Q: What does DFT-r2SCAN give for Sr2RhPdN (space group P4/mmm)?
A: The formation energy is -0.6 eV/atom.

Q: What does r²SCAN+rVV10 give for orthorhombic BaMgPd (space group Cmcm)?
A: The absorption of a small sphere in water (400 to 700 nm) is 31 μm²/μm³ and the absorption of a small sphere in water (700 to 1350 nm) is 7.1 μm²/μm³.

Q: What does DFT-r2SCAN give for tetragonal Ca2Au2Pb (space group P4/mbm)?
A: The absorption of a small sphere in water (400 to 700 nm) is 25 μm²/μm³ and the absorption of a small sphere in water (700 to 1350 nm) is 4.8 μm²/μm³.

Task: estimate the DFT-r2SCAN result for rhombohedral Cm2Rh3Cu (space group R-3m).
Answer: calculated band gap with spin-orbit coupling 0.00 eV